## TiSi2 (Cmcm), Ar trapped at a vacancy of Ti, Ar next to 10 Si and 2 Ti, including the vacancy's formation, Ar taken from Ar gas, removed Ti referred to the pure element
r2SCAN results
remark: not checked against measurements
solution energy E$_{sol}$ excluding zero-point energy: 9.56 eV
E$_{sol}$ (with ZPE): 9.61 eV

## WSi$_2$ (I4/mmm), Os dopant on a W site, element-rich limits at μ$_i$ = μ$_i$(pure element) or where a vacancy formation energy reaches zero, other compounds neglected
PBEsol on r2SCAN geometries results
remark: not checked against measurements; may not be converged with the cell's size
heat of solution of bulk osmium at the W-rich limit: 0.84 eV
heat of solution of bulk osmium at the Si-rich limit: -0.50 eV

## interstitial Ge in amorphous Si$_2$N$_2$O, charge state q = 0, lowest-energy site per supercell, averaged over supercells
r2SCAN results
remark: not checked against measurements; a learned potential made the glass; the guest binds to a flaw of the glass in some cells
E$_{sol}$ (ref. bulk Ge): 1.58 eV
incorporation energy relative to an isolated Ge atom: -2.30 eV

## WN (Pm-3m), vanadium dopant on a W site
PBEsol on r2SCAN geometries results
remark: not checked against measurements
solution energy of V relative to bulk V and bulk W: -0.61 eV

## Pd$_2$Si (P-62m), Ti dopant on a Si site, lowest-energy inequivalent site, rich limits bounded by the elemental phases or spontaneous vacancy formation, competing compounds not considered
r2SCAN results
remark: not checked against measurements
heat of solution of bulk titanium at the Pd-rich limit: -1.55 eV
heat of solution of bulk titanium at the Si-rich limit: 0.53 eV

## MoP (P-6m2), Pt dopant on a P site
PBEsol on r2SCAN geometries results
remark: not checked against measurements
solution energy of Pt relative to bulk Pt and bulk P: 3.20 eV

## interstitial Ag in amorphous In$_2$O$_3$, in charge state +1, E$_F$ = (E$_{VBM}$ + E$_{CBM}$)/2, averaged over the most favourable site per cell
r2SCAN results
remark: not checked against measurements; a learned potential made the glass
E$_{sol}$ (ref. bulk Ag): 0.36 eV
incorporation energy relative to an isolated Ag atom: -2.51 eV

## an extra Sn atom in amorphous La2O3, charge +4, Fermi level at mid-gap, mean over cells' lowest sites
r2SCAN+rVV10 on r2SCAN geometries results
remark: not checked against measurements; a learned potential made the glass; the glass settled further in some cells
E$_{sol}$ (ref. bulk Sn): 0.04 eV
incorporation energy relative to an isolated Sn atom: -3.35 eV

## ZrC (Fm-3m), Ge dopant on a C site, element-rich limits at μ$_i$ = μ$_i$(pure element) or where a vacancy formation energy reaches zero, other compounds neglected
RPBE on r2SCAN geometries results
remark: not checked against measurements
heat of solution of bulk germanium at the Zr-rich limit: 1.85 eV
heat of solution of bulk germanium at the C-rich limit: 2.72 eV

## interstitial Mo in amorphous MgSiO$_3$, in charge state +2, E$_F$ = (E$_{VBM}$ + E$_{CBM}$)/2, averaged over the most favourable site per cell
r2SCAN+rVV10 on r2SCAN geometries results
remark: not checked against measurements; a learned potential made the glass; the glass settled further in some cells
E$_{sol}$ (ref. bulk Mo): 2.89 eV
incorporation energy relative to an isolated Mo atom: -3.10 eV

## TiSi (Pnma), Li dopant on a Ti site
optB86b-vdW on r2SCAN geometries results
remark: not checked against measurements
solution energy of Li relative to bulk Li and bulk Ti: 2.00 eV

## Al$_2$Pt (Fm-3m), Zr dopant on a Pt site, element-rich limits at μ$_i$ = μ$_i$(pure element) or where a vacancy formation energy reaches zero, other compounds neglected
optB86b-vdW on r2SCAN geometries results
remark: not checked against measurements
heat of solution of bulk zirconium at the Pt-rich limit: 4.27 eV
heat of solution of bulk zirconium at the Al-rich limit: 1.62 eV

## Al$_3$Ni$_2$ (P-3m1), Cd dopant on an Al site, lowest-energy inequivalent site, rich limits bounded by the elemental phases or spontaneous vacancy formation, competing compounds not considered
PBEsol on r2SCAN geometries results
remark: not checked against measurements
heat of solution of bulk cadmium at the Ni-rich limit: 0.34 eV
heat of solution of bulk cadmium at the Al-rich limit: 1.37 eV

## Rh (Fm-3m), Bi on Rh's site
PBEsol on r2SCAN geometries results
remark: not checked against measurements
dissolution energy of Bi, referenced to bulk Bi: 0.96 eV

## Al$_3$Ti (I4/mmm), Os dopant on a Ti site
PBEsol on r2SCAN geometries results
remark: not checked against measurements
solution energy of Os relative to bulk Os and bulk Ti: 0.67 eV

## AlNi (Pm-3m), Bi dopant on a Ni site
PBEsol on r2SCAN geometries results
remark: not checked against measurements; may not be converged with the cell's size
solution energy of Bi relative to bulk Bi and bulk Ni: 5.22 eV